Computed values

formula  space group  case  method  theoretical band gap [eV]  experiment
BiNbO4  C2/c  +2% biaxial strain in the (001) plane, other dimensions held  MS1  2.98  unstrained BiNbO4 (phase not stated): band gap 2.6 eV